Simulation summary

Within DFT-r2SCAN, Zr substituting for Y in rock-salt YP in Fm-3m (6.25% Zr) is found to have a density of electronic states g(E) within roughly 0.4 eV on either side of the Fermi level of 0.107 states/eV per atom. A sheet of CdSn$_{3}$O$_{4}$ was studied in DFT-PBEsol (remark: doubtful: the average over energy may be far from the value at the Fermi level itself, and can even change the other way), where its density of electronic states g(E) within roughly 0.4 eV on either side of the Fermi level equals 0.003 states/eV per atom. Within DFT-PBEsol, trigonal TaGeSi in P3$_{2}$12 is found to have a density of electronic states g(E) within roughly 0.4 eV on either side of the Fermi level of 0.308 states/eV per atom. A neutral Ir-site vacancy ($\mathrm{V_{Ir}}$) in monoclinic TiIrSi$_{2}$ in P2$_{1}$/m (cell size N$_{atoms}$ = 32) was studied in TPSS, where its density of electronic states g(E) within roughly 0.4 eV on either side of the Fermi level equals 0.505 states/eV per atom. rhombohedral Ru$_{4}$Cu$_{3}$Ag in R$\bar{3}$m was studied in DFT-PBE, where its density of electronic states g(E) within roughly 0.4 eV on either side of the Fermi level equals 1.124 states/eV per atom. Within vdW-DF-cx, a neutral Se-site vacancy ($\mathrm{V_{Se}}$) (site 2 of 3) in monoclinic Pt$_{4}$S$_{3}$Se$_{3}$Te$_{2}$ in Pm (cell size N$_{atoms}$ = 24) is found to have a density of electronic states g(E) within roughly 0.4 eV on either side of the Fermi level of 0.322 states/eV per atom. A Ba-on-Eu substitution ($\mathrm{Ba_{Eu}}$) in trigonal EuCd$_{2}$As$_{2}$ in P$\bar{3}$m1 (1 in every 6 substituted) was studied in DFT-r2SCAN, where its density of electronic states g(E) within roughly 0.4 eV on either side of the Fermi level equals 0.279 states/eV per atom, its spin polarisation of the electronic states near the Fermi level equals 76.85 %, its M$_{tot}$ per cell equals 34.89 μB and its maximum spin magnetic moment on a single atom equals 6.854 μB. An O-on-N substitution ($\mathrm{O_{N}}$) (next to 1 C, 3 Hf, 1 N and 3 Zr) in trigonal HfZr$_{3}$CN$_{3}$ in P3m1 (with 16.7% oxygen) was studied in DFT-PBEsol, where its density of electronic states g(E) within roughly 0.4 eV on either side of the Fermi level equals 0.259 states/eV per atom. Ga substituting for Ge in WGeSi in I4mm (1 in 9) was studied in vdW-DF-cx, where its density of electronic states g(E) within roughly 0.4 eV on either side of the Fermi level equals 0.207 states/eV per atom. An As-on-Si substitution ($\mathrm{As_{Si}}$) (next to 3 Hf and 6 Rh) in trigonal Hf$_{3}$Rh$_{3}$Si$_{2}$Ge in P3 (1 in every 6 substituted) was studied in DFT (LDA), where its density of electronic states g(E) within roughly 0.4 eV on either side of the Fermi level equals 0.576 states/eV per atom. A S-on-N substitution ($\mathrm{S_{N}}$) (site 1 of 6) in trigonal Hf$_{3}$TaNb$_{2}$N$_{6}$ in P3m1 (with 5.56% sulfur) was studied in DFT-r2SCAN, where its density of electronic states g(E) within roughly 0.4 eV on either side of the Fermi level equals 0.300 states/eV per atom. tetragonal HfC (hafnium monocarbide) in I4/mmm (biaxially strained by +0.5% in the (001) plane) was studied in DFT-PBEsol, where its density of electronic states g(E) within roughly 0.4 eV on either side of the Fermi level equals 0.150 states/eV per atom.